rev-vdW-DF2 run on CH2CHCH2-covered Si-terminated NiSi2(111), 1.15 nm² surface supercell (remark: the surface itself rearranges) finished: Φ(θ = 5.2 nm⁻²) = 3.99 eV, q_Bader per adsorbate (average, 5.2 nm⁻²) = -0.98 e
r2SCAN+rVV10 run on one vanadium atom on free-standing graphene with a six-atom hole (one ring) whose 6 rim atoms are replaced by oxygen, adsorption geometry, 66-atom sheet under periodic boundary conditions finished: work function Φ from the vacuum level on the atom's side = 3.24 eV
r2SCAN run on hexagonal osmium (Os) (space group No. 194), substrate-free layer, 1.08 nm thick, parallel to the (0001) plane, thickness of 5 atomic planes (remark: this method missed its lab check on elements' work functions) finished: work function = 5.30 eV
rev-vdW-DF2 run on CHC(ads) on δ-Ni2Si(100), Ni termination, axes chosen so that b < a < c, 1.05 nm² surface supercell (remark: the surface itself rearranges) finished: Φ(θ = 8.6 nm⁻²) = 3.73 eV, q_Bader per adsorbate (average, 8.6 nm⁻²) = -1.08 e
rev-vdW-DF2 run on an adlayer of atomic Cl on Ni(111), 0.85 nm² cell finished: Φ(θ = 1.2 nm⁻²) = 5.28 eV, q_Bader per adsorbate (average, 1.2 nm⁻²) = -0.45 e, Φ(θ = 3.5 nm⁻²) = 5.20 eV, q_Bader per adsorbate (average, 3.5 nm⁻²) = -0.45 e, Φ(θ = 4.7 nm⁻²) = 5.18 eV, q_Bader per adsorbate (average, 4.7 nm⁻²) = -0.45 e
r2SCAN+rVV10 run on epitaxial Pt film lattice-matched in plane to the bare TaC(100) substrate, 1 ML coverage finished: work function = 4.92 eV, minimum first-layer–substrate C distance = 1.98 Å, Bader charge q per atom, first atomic layer = -0.40 e, surface-layer spin moment per atom, magnitude, from Hirshfeld analysis = 0.00 μB, d-band center (εd) of the topmost layer relative to EF = -2.58 eV
PBEsol on rescaled r2SCAN geometries run on orthorhombic platinum silicide (PtSi) (space group No. 62), freestanding [010]-oriented nanowire, 1.03 nm in diameter,, 20-atom Pt10Si10 repeat unit (remark: this method missed its lab check on elements' work functions) finished: work function = 4.86 eV
rev-vdW-DF2 run on NH2 adlayer on the Ni/Si-terminated NiSi(111) surface, 1.16 nm² surface supercell finished: Φ(θ = 0.9 nm⁻²) = 4.53 eV, q_Bader per adsorbate (average, 0.9 nm⁻²) = -0.72 e, Φ(θ = 3.5 nm⁻²) = 3.60 eV, q_Bader per adsorbate (average, 3.5 nm⁻²) = -0.76 e, Φ(θ = 5.2 nm⁻²) = 3.04 eV, q_Bader per adsorbate (average, 5.2 nm⁻²) = -0.79 e
rev-vdW-DF2 run on an adlayer of RuCp on Ru(10-15), 1.69 nm² cell (remark: a forced packing, past saturation) finished: Φ(θ = 4.7 nm⁻²) = 4.38 eV, q_Bader per adsorbate (average, 4.7 nm⁻²) = -0.12 e
rev-vdW-DF2 run on an adlayer of CO on Mo/N-terminated β-Mo2N(001), 1.08 nm² cell (remark: a forced packing, past saturation) finished: Φ(θ = 15.7 nm⁻²) = 6.42 eV, q_Bader per adsorbate (average, 15.7 nm⁻²) = -0.51 e
RPBE on rescaled r2SCAN geometries run on cubic Al1 Ir1 (space group No. 221), freestanding [100]-oriented nanowire, 0.83 nm in diameter,, 12-atom Al6Ir6 repeat unit (remark: this method missed its lab check on elements' work functions) finished: work function = 4.38 eV
rev-vdW-DF2 run on an adlayer of NH3 on Al-terminated θ-CuAl2(001), 1.46 nm² cell finished: Φ(θ = 0.7 nm⁻²) = 3.50 eV, q_Bader per adsorbate (average, 0.7 nm⁻²) = -0.08 e, Φ(θ = 2.7 nm⁻²) = 2.48 eV, q_Bader per adsorbate (average, 2.7 nm⁻²) = -0.14 e, Φ(θ = 4.1 nm⁻²) = 2.33 eV, q_Bader per adsorbate (average, 4.1 nm⁻²) = -0.19 e
PBEsol on rescaled r2SCAN geometries run on tetragonal niobium phosphide (NbP) (space group No. 109), freestanding [110]-oriented nanowire, 0.42 nm in diameter,, 4-atom Nb2P2 repeat unit (remark: this method missed its lab check on elements' work functions; the relaxation wasn't fully converged) finished: work function = 4.45 eV
r2SCAN+rVV10 run on bare C54-TiSi2(001) slab, inhibitor layer of butanethiol (bound by BuSH → C4H9S* + H*), lateral cell area 1.57 nm², 0.6 molecules per square nanometre (remark: the slab has a lower form) finished: work function = 3.54 eV
PBEsol on rescaled r2SCAN geometries run on cubic Al1 Pt1 (space group No. 198), substrate-free layer, 1.13 nm thick, parallel to the (111) plane, 16 atomic planes, top and bottom surfaces differ, upper one terminated by Pt and cut 0.87 Å above the nearest underlying Al plane (remark: this method missed its lab check on elements' work functions) finished: mean work function φ (upper and lower surfaces) = 4.76 eV
r2SCAN+rVV10 run on coherent epitaxial Ag film on Au(110), 2 ML thick finished: work function = 4.19 eV, minimum first-layer–substrate Au distance = 2.92 Å, Bader charge q per atom, first atomic layer = 0.12 e, surface-layer spin moment per atom, magnitude, from Hirshfeld analysis = 0.00 μB, d-band center (εd) of the topmost layer relative to EF = -4.28 eV
rev-vdW-DF2 run on Br adlayer on the Mo(110) surface, 1.12 nm² surface supercell finished: Φ(θ = 8.0 nm⁻²) = 4.31 eV, q_Bader per adsorbate (average, 8.0 nm⁻²) = -0.47 e, Φ(θ = 8.9 nm⁻²) = 4.28 eV, q_Bader per adsorbate (average, 8.9 nm⁻²) = -0.46 e, Φ(θ = 10.7 nm⁻²) = 5.10 eV, q_Bader per adsorbate (average, 10.7 nm⁻²) = -0.41 e
rev-vdW-DF2 run on an adlayer of CH3 on Si-terminated CoSi2(111), 1.12 nm² cell (remark: lies above a mixture of thinner and denser layers in rev-vdW-DF2) finished: Φ(θ = 3.6 nm⁻²) = 4.43 eV, q_Bader per adsorbate (average, 3.6 nm⁻²) = -0.61 e
rev-vdW-DF2 run on N(CH3)2-covered Si-terminated NbSi2(10-12), 1.53 nm² surface supercell (remark: the surface itself rearranges) finished: Φ(θ = 4.6 nm⁻²) = 3.39 eV, q_Bader per adsorbate (average, 4.6 nm⁻²) = -0.76 e, Φ(θ = 5.2 nm⁻²) = 3.26 eV, q_Bader per adsorbate (average, 5.2 nm⁻²) = -0.76 e, Φ(θ = 5.9 nm⁻²) = 3.08 eV, q_Bader per adsorbate (average, 5.9 nm⁻²) = -0.76 e
r2SCAN run on cubic silver (Ag) (space group No. 225), substrate-free layer, 0.44 nm thick, parallel to the (110) plane, thickness of 3 atomic planes (remark: this method missed its lab check on elements' work functions) finished: work function = 4.26 eV
r2SCAN+rVV10 run on coherent epitaxial V film on Ru(0001), 2 ML thick finished: work function = 4.51 eV, minimum first-layer–substrate Ru distance = 2.54 Å, Bader charge q per atom, first atomic layer = 0.47 e, surface-layer spin moment per atom, magnitude, from Hirshfeld analysis = 1.16 μB, d-band center (εd) of the topmost layer relative to EF = 0.66 eV
PBEsol on rescaled r2SCAN geometries run on WC (space group P-6m2), free-standing 0.83 nm diameter [10-10] nanowire, 26 atoms per repeat, as W13C13 (remark: this method missed its lab check on elements' work functions) finished: work function = 4.47 eV
RPBE on rescaled r2SCAN geometries run on cubic Al1 Mo3 (space group No. 223), substrate-free layer, 0.75 nm thick, parallel to the (111) plane, 11 atomic planes thick, aluminum outermost on each side (remark: this method missed its lab check on elements' work functions) finished: work function = 4.04 eV
PBEsol run on cubic cobalt aluminide (CoAl) (space group No. 221), freestanding [111]-oriented nanowire, 1.06 nm in diameter,, 38-atom Al19Co19 repeat unit (remark: this method missed its lab check on elements' work functions) finished: work function = 4.71 eV